glassy Ga2O3, O atom (bonded to 3 Ga; 2.83 Å from the defect) at an O vacancy (charge 0; the missing O was bonded to 3 Ga; nearest metals Ga at 1.4 Å, Ga at 1.7 Å, Ga at 2.5 Å, Ga at 3.3 Å and Ga at 3.4 Å) | HSE06 on r²SCAN geometries (remark: such values missed their lab check; a learned potential made the glass) | NQCC C_Q for ¹⁷O: 6.82 MHz
In-Ga-Zn oxide (amorphous, 1:3:2 metal atomic ratio), O atom (bonded to 2 In and 2 Ga; 3.35 Å from the defect) at an O vacancy (charge +2; the missing O was bonded to 2 Ga and 1 Zn; nearest metals Ga at 1.9 Å, Zn at 2.1 Å, Ga at 2.6 Å, Ga at 3.2 Å and Zn at 3.3 Å) | HSE06 on r²SCAN geometries (remark: such values missed their lab check; a learned potential made the glass) | NQCC C_Q for ¹⁷O: 3.60 MHz
amorphous Ga-Zn oxide (Ga:Zn = 1:2), O atom (bonded to 1 Ga and 2 Zn at 1.84 to 2.01 Å), defect-free, quenched sample 7 | r²SCAN with semicore states (remark: such values missed their lab check; a learned potential made the glass) | NQCC C_Q for ¹⁷O: -3.81 MHz
In-Ga-Zn oxide (amorphous, 1:4:1 metal atomic ratio), O atom (bonded to 3 Ga; 2.46 Å from the defect) at an O vacancy holding one H (charge -1; as H on metal; the missing O was bonded to 1 In and 3 Ga; nearest metals Ga at 1.8 Å, Ga at 2.0 Å, In at 2.5 Å, Ga at 2.5 Å and Ga at 3.1 Å) | LAK on r²SCAN geometries (remark: such values missed their lab check; a learned potential made the glass; metals trap two of the electrons, and in HSE06 such forms are almost never as stable as charge +1) | NQCC C_Q for ¹⁷O: 4.38 MHz
amorphous In-Ga-Zn oxide (In:Ga:Zn = 2:1:2), O atom (bonded to 2 In, 1 Ga and 1 Zn; 3.59 Å from the defect) at an O vacancy (charge +2; the missing O was bonded to 2 In, 1 Ga and 1 Zn; nearest metals Ga at 1.6 Å, Zn at 2.1 Å, In at 2.6 Å, In at 2.8 Å and Zn at 3.4 Å) | LAK on r²SCAN geometries (remark: such values missed their lab check; a learned potential made the glass) | NQCC C_Q for ¹⁷O: 2.35 MHz
In-Ga-Zn oxide (amorphous, 4:1:1 metal atomic ratio), O atom (bonded to 3 In; 3.23 Å from the defect) at an O vacancy (charge 0; the missing O was bonded to 4 In; nearest metals In at 1.6 Å, In at 1.9 Å, In at 2.0 Å, In at 2.7 Å and In at 3.6 Å) | r2SCAN meta-GGA (remark: such values missed their lab check; a learned potential made the glass) | NQCC C_Q for ¹⁷O: 5.36 MHz | EFG asymmetry parameter η: 0.38
amorphous ternary oxide containing indium and gallium in a mole ratio of 3 to 1, O atom (bonded to 3 In and 1 Ga; 2.95 Å from the defect) at an O vacancy (charge +2; the missing O was bonded to 2 In and 2 Ga; nearest metals Ga at 2.3 Å, In at 2.3 Å, Ga at 2.4 Å, In at 2.6 Å and Ga at 3.4 Å) | HSE06 on r²SCAN geometries (remark: such values missed their lab check; a learned potential made the glass; includes a lasting rearrangement of the glass) | NQCC C_Q for ¹⁷O: 3.43 MHz
amorphous ternary oxide containing indium and gallium in a mole ratio of 1 to 2, O atom (bonded to 1 In and 2 Ga; 3.42 Å from the defect) at an O vacancy (charge 0; the missing O was bonded to 1 In and 2 Ga; nearest metals In at 1.6 Å, Ga at 1.7 Å, Ga at 2.4 Å, Ga at 3.2 Å and Ga at 3.7 Å) | r2SCAN meta-GGA (remark: such values missed their lab check; a learned potential made the glass) | NQCC C_Q for ¹⁷O: 4.61 MHz | EFG asymmetry parameter η: 0.14
amorphous In-Zn oxide (In:Zn = 2:1), O atom (neighbours Zn at 1.88 Å (which has 4 O), Zn at 2.01 Å (5 O), In at 2.12 Å (6 O); 2.95 Å from the defect) at an O vacancy (charge +2; the missing O was bonded to 2 In and 1 Zn; nearest metals In at 2.1 Å, Zn at 2.4 Å, In at 3.0 Å, Zn at 3.0 Å and In at 3.2 Å) | LAK on r²SCAN geometries (remark: such values missed their lab check; a learned potential made the glass; includes a lasting rearrangement of the glass) | NQCC C_Q for ¹⁷O: 4.10 MHz | EFG asymmetry parameter η: 0.60
amorphous ternary oxide containing gallium and zinc in a mole ratio of 5 to 1, O atom (bonded to 3 Ga; 3.90 Å from the defect) at interstitial H (charge +1; as a hydroxyl; nearest metals Ga at 2.4 Å, Ga at 2.5 Å, Ga at 2.5 Å, Zn at 3.0 Å and Ga at 3.1 Å) | r2SCAN meta-GGA (remark: such values missed their lab check; a learned potential made the glass) | NQCC C_Q for ¹⁷O: 6.18 MHz | EFG asymmetry parameter η: 0.49
amorphous ternary oxide containing indium and zinc in a mole ratio of 1 to 2, O atom (bonded to 2 In and 2 Zn at 1.99 to 2.11 Å), quenched structure 6, no defects | LAK on r²SCAN geometries (remark: such values missed their lab check; a learned potential made the glass; the sign means little, as η is near 1) | NQCC C_Q for ¹⁷O: 2.46 MHz
amorphous ternary oxide containing indium and gallium in a mole ratio of 2 to 1, O atom (bonded to 3 Ga; 3.38 Å from the defect) at interstitial H (charge -1; as a hydroxyl; nearest metals Ga at 2.4 Å, In at 2.7 Å, In at 2.8 Å, Ga at 2.8 Å and In at 3.0 Å) | r2SCAN meta-GGA (remark: such values missed their lab check; a learned potential made the glass; it may ionize in a larger cell; metals trap two of the electrons, and in HSE06 such forms are almost never as stable as charge +1) | NQCC C_Q for ¹⁷O: 5.36 MHz | EFG asymmetry parameter η: 0.35
In-Ga-Zn oxide (amorphous, 2:3:1 metal atomic ratio), O atom (bonded to 2 In and 2 Zn at 1.92 to 2.15 Å), quenched structure 8, no defects | r²SCAN with semicore states (remark: such values missed their lab check; a learned potential made the glass) | NQCC C_Q for ¹⁷O: -2.26 MHz
In-Ga-Zn oxide (amorphous, 3:1:1 metal atomic ratio), O atom (bonded to 1 In, 1 Ga and 1 Zn; 3.53 Å from the defect) at interstitial H (charge +1; as a hydroxyl; nearest metals Ga at 2.4 Å, In at 2.6 Å, Ga at 2.6 Å, In at 2.9 Å and In at 2.9 Å) | HSE06 on r²SCAN geometries (remark: such values missed their lab check; a learned potential made the glass) | NQCC C_Q for ¹⁷O: 4.19 MHz
glassy In2O3, O atom (bonded to 4 In at 2.13 to 2.41 Å), quenched structure 6, no defects | LAK on r²SCAN geometries (remark: such values missed their lab check; a learned potential made the glass) | NQCC C_Q for ¹⁷O: 2.50 MHz
low-density a-InGaZnO4 model with ρ = 5.24 g·cm⁻³, O atom (bonded to 1 In, 1 Ga and 1 Zn; 3.98 Å from the defect) at interstitial H (charge +1; as a hydroxyl; nearest metals Zn at 2.4 Å, Zn at 2.4 Å, Zn at 2.7 Å, In at 2.8 Å and Ga at 2.9 Å) | r2SCAN meta-GGA (remark: such values missed their lab check; a learned potential made the glass; includes a lasting rearrangement of the glass) | NQCC C_Q for ¹⁷O: 5.41 MHz | EFG asymmetry parameter η: 0.09
In-Ga-Zn oxide (amorphous, 3:2:1 metal atomic ratio), O atom (bonded to 2 In and 2 Ga; 4.00 Å from the defect) at an O vacancy with one H 6.8 Å away (charge +1; as H on metal; the missing O was bonded to 2 In, 1 Ga and 1 Zn; the metals nearest to the vacant site are Zn at 1.9 Å, In at 1.9 Å, Ga at 2.3 Å, In at 2.5 Å and In at 3.4 Å) | LAK on r²SCAN geometries (remark: such values missed their lab check; a learned potential made the glass; includes a lasting rearrangement of the glass) | NQCC C_Q for ¹⁷O: -3.58 MHz
amorphous In-Ga-Zn oxide (In:Ga:Zn = 3:1:2), O atom (bonded to 2 In and 2 Zn; 2.83 Å from the defect) at two interstitial H from a split H2 (charge 0; as one H on metal and a hydroxyl; the metals nearest to either H are Zn at 1.6 Å, Zn at 1.9 Å, Ga at 2.3 Å, Zn at 2.5 Å and In at 2.7 Å) | r2SCAN meta-GGA (remark: such values missed their lab check; a learned potential made the glass; includes a lasting rearrangement of the glass; the sign means little, as η is near 1) | NQCC C_Q for ¹⁷O: -1.14 MHz | EFG asymmetry parameter η: 0.91
amorphous ternary oxide containing gallium and zinc in a mole ratio of 1 to 1, O atom (bonded to 2 Ga and 2 Zn; to 2 Ga and 1 Zn without the defect; 2.91 Å from the defect) at an O vacancy holding two H (charge +2; as one H on metal and a hydroxyl; the missing O was bonded to 2 Ga and 1 Zn; nearest metals Ga at 1.5 Å, Zn at 2.4 Å, Ga at 2.5 Å, Zn at 3.1 Å and Zn at 3.3 Å) | LAK on r²SCAN geometries (remark: such values missed their lab check; a learned potential made the glass) | NQCC C_Q for ¹⁷O: -2.58 MHz
amorphous Ga-Zn oxide (Ga:Zn = 1:5), O atom (bonded to 1 Ga and 2 Zn; 3.77 Å from the defect) at an O vacancy holding one H (charge -1; as H on metal; the missing O was bonded to 1 Ga and 3 Zn; nearest metals Ga at 1.6 Å, Zn at 1.8 Å, Zn at 2.1 Å, Zn at 2.7 Å and Ga at 3.2 Å) | LAK on r²SCAN geometries (remark: such values missed their lab check; a learned potential made the glass; metals trap two of the electrons, and in HSE06 such forms are almost never as stable as charge +1) | NQCC C_Q for ¹⁷O: 4.47 MHz
amorphous In-Zn oxide (In:Zn = 5:1), O atom (bonded to 2 In and 2 Zn; 2.96 Å from the defect) at interstitial H (charge -1; as a hydroxyl; nearest metals Zn at 2.3 Å, Zn at 2.6 Å, In at 2.7 Å, In at 2.7 Å and In at 3.0 Å) | HSE06 on r²SCAN geometries (remark: such values missed their lab check; a learned potential made the glass; it may ionize in a larger cell; metals trap two of the electrons, and in HSE06 such forms are almost never as stable as charge +1; includes a lasting rearrangement of the glass) | NQCC C_Q for ¹⁷O: -1.69 MHz
amorphous ternary oxide containing indium and gallium in a mole ratio of 1 to 1, O atom (neighbours Ga at 1.88 Å (which has 4 O), In at 2.08 Å (4 O), In at 2.13 Å (4 O); 2.35 Å from the defect) at an O vacancy (charge 0; the missing O was bonded to 3 In and 1 Ga; nearest metals In at 1.6 Å, In at 2.0 Å, Ga at 2.4 Å, In at 2.4 Å and In at 3.7 Å) | r2SCAN meta-GGA (remark: such values missed their lab check; a learned potential made the glass) | NQCC C_Q for ¹⁷O: 5.86 MHz | EFG asymmetry parameter η: 0.21
amorphous ternary oxide containing gallium and zinc in a mole ratio of 2 to 1, O atom (bonded to 1 Ga and 3 Zn; 3.75 Å from the defect) at an O vacancy (charge +2; the missing O was bonded to 2 Ga and 1 Zn; nearest metals Ga at 2.0 Å, Ga at 2.4 Å, Zn at 2.9 Å, Ga at 3.0 Å and Zn at 3.7 Å) | LAK on r²SCAN geometries (remark: such values missed their lab check; a learned potential made the glass; includes a lasting rearrangement of the glass) | NQCC C_Q for ¹⁷O: 2.69 MHz
In-Ga-Zn oxide (amorphous, 1:2:1 metal atomic ratio), O atom (bonded to 3 In and 1 Zn; 3.49 Å from the defect) at interstitial H (charge -1; as a hydroxyl; nearest metals Ga at 2.5 Å, In at 2.7 Å, In at 3.0 Å, Ga at 3.1 Å and Zn at 3.1 Å) | r2SCAN meta-GGA (remark: such values missed their lab check; a learned potential made the glass; it may ionize in a larger cell; metals trap two of the electrons, and in HSE06 such forms are almost never as stable as charge +1) | NQCC C_Q for ¹⁷O: 1.60 MHz | EFG asymmetry parameter η: 0.84